Computed values

Crystal & Symmetry & Theory & Formation energy per atom [eV atom⁻¹] \\
\hline
InCuFr2Cl6 & Fm-3m & r2SCAN+rVV10 & -1.68 \\
PuLa3K4Te8 & R-3m & r2SCAN+rVV10 & -1.67 \\
Bi2Ni3S2 & R-3m & DFT-r2SCAN & -0.26 \\
CrCeS3 & Pnma & DFT-r2SCAN & -1.75 \\
Zn5VHf6 & Cmmm & DFT-r2SCAN & -0.20 \\
PtO(PO4) & C2/c & DFT-r2SCAN & -1.29 \\
KNaCo2Br8 & P1 & r2SCAN+U+rVV10 & -0.84 \\
CH3Cl3Te & P21/c & r2SCAN+rVV10 & -0.49 \\
Pd3V & Pmmn & DFT-r2SCAN & -0.28 \\
C6H15SSb & P31c & r2SCAN+rVV10 & -0.12 \\
K3SbSe4 & R3c & r2SCAN+rVV10 & -1.03 \\
Sm2LiRbS4 & Cmcm & r2SCAN+rVV10 & -2.13 \\
Ir2NiY2 & C2/c & DFT-r2SCAN & -0.67 \\
ZnBaSi & P-6m2 & DFT-r2SCAN & -0.47 \\
KFe4P3O12 & P21/c & r2SCAN+U & -2.21 \\
Rh2TiSc & P4/mmm & DFT-r2SCAN & -0.90 \\
Co3Ti2Mg & P4/mmm & DFT-r2SCAN & -0.26 \\
Rh14FeNb & P4/mmm & DFT-r2SCAN & -0.15 \\
La4PS3 & Pm-3m & r2SCAN+rVV10 & -2.34 \\
C6H4BCl3N2Se & C2/m & r2SCAN+rVV10 & -0.23 \\
HfSnTe3 & Pnma & r2SCAN+rVV10 & -0.68 \\
Cd3(BO3)2 & P-1 & DFT-r2SCAN & -1.92 \\
Mo2WBr12 & P-31m & r2SCAN+U+rVV10 & -0.67 \\
Mg4Ca & Immm & DFT-r2SCAN & -0.01 \\